Simulation summary

Within r2SCAN meta-GGA, Ba3Pt2Sn4 (C2/m) (remark: metallic, and in good metals electrons carry most of the heat) is found to have a ratio of bulk to shear moduli (K/G) of 2.90, a longitudinal sound velocity of 3.05 km s⁻¹, a transverse elastic wave velocity v_t of 1.48 km s⁻¹, a v_m of 1.67 km s⁻¹, a Debye characteristic temperature of 158 K and a glass limit of κ_lat of 0.34 W m-1 K-1.

Within r2SCAN meta-GGA, Ca3Au (Pnma) is found to have a number of 5d electrons per gold atom in filled states of 9.9 and a centroid of the occupied Au 5d PDOS (E_F = 0) of -4.87 eV.